Calculated properties

TASK predicts that LiScAuGa (space group F-43m) has an electron effective mass m* of 0.85 m_0. AK13 gives Cd4ZnS4Se (space group R3m) an electron effective mass m* of 0.26 m_0. PBEsol predicts that In3Al2P4Sb (space group R3m) has an electron effective mass m* of 0.08 m_0. r2SCAN+D3(BJ) predicts that Mg5STe4 (space group I-4m2) has an electron effective mass m* of 0.29 m_0. r2SCAN+D3(BJ) predicts that Mg2Al2Se3Te2 (space group P-3m1) has an electron effective mass m* of 0.32 m_0. AM05 predicts that RbBiCl3F (space group Cm) (remark: doubtful) has an electron effective mass m* of 0.83 m_0. PBEsol predicts that Cs3Bi3Se5S (space group Cm) has an electron effective mass m* of 0.17 m_0. SCAN+rVV10 gives LiSiNO (space group Pmmn) an electron effective mass m* of 0.54 m_0. TASK predicts that Cs2Rb2K3NaS4 (space group Fmm2) has an electron effective mass m* of 0.42 m_0. r2SCAN+D3(BJ) predicts that AsP7S12 (space group P1) has an electron effective mass m* of 1.38 m_0. r²SCAN gives Mg2SiGeO6 (space group C2/m) an electron effective mass m* of 0.38 m_0. LDA predicts that SrTaNO2 (space group P4mm) has an electron effective mass m* of 0.42 m_0. r²SCAN predicts that Ag2Hg2P2Se5S3 (space group P1) has an electron effective mass m* of 0.22 m_0. r²SCAN gives Cs3NaTe (space group Pm-3m) an electron effective mass m* of 0.32 m_0. PBEsol predicts that NaCa2AsO (space group P4/mmm) has an electron effective mass m* of 0.21 m_0. r²SCAN predicts that ZnSiSb2 (space group I-42d) has an electron effective mass m* of 0.16 m_0. rev-vdW-DF2 gives Cu2SiS2Se (space group Imm2) (remark: doubtful) an electron effective mass m* of 0.31 m_0. LDA predicts that ZnAlGaSe4 (space group I-4) has an electron effective mass m* of 0.15 m_0. BEEF-vdW gives NiCuC4N4 (space group Cmcm) (remark: doubtful: it relaxed to a cell whose proportions differ from the given one's by over 8%) an electron effective mass m* of 1.55 m_0. r2SCAN+D3(BJ) predicts that HgIn2Te2Se2 (space group P2) has an electron effective mass m* of 0.11 m_0. PBEsol predicts that Rb2CdZn2O4 (space group C2/m) has an electron effective mass m* of 0.31 m_0. r²SCAN gives Cd5SSe4 (space group I-4m2) an electron effective mass m* of 0.10 m_0. BEEF-vdW gives Cs3Ag2AuCl6 (space group C2/m) an electron effective mass m* of 0.67 m_0. r²SCAN predicts that MgHgBe2Te4 (space group P3m1) has an electron effective mass m* of 0.16 m_0. HSE06 gives Zn2AlPN4 (space group I-4) an electron effective mass m* of 0.37 m_0. r²SCAN gives Al4S4TeSe (space group Cm) an electron effective mass m* of 0.70 m_0. BEEF-vdW predicts that Cu2CoBr4 (space group I-42m) (remark: doubtful) has an electron effective mass m* of 3.64 m_0. r²SCAN gives CsK3NaH5 (space group Cm) an electron effective mass m* of 0.65 m_0. MVS predicts that Ca3STe2 (space group I4/mmm) (remark: doubtful) has an electron effective mass m* of 0.37 m_0. PBEsol gives Ba2SrLa4O9 (space group R3) an electron effective mass m* of 0.56 m_0. mBEEF gives K2Mg2PAs (space group P4mm) an electron effective mass m* of 0.23 m_0. BEEF-vdW predicts that BeCu2Br2Cl2 (space group Fmm2) has an electron effective mass m* of 0.34 m_0.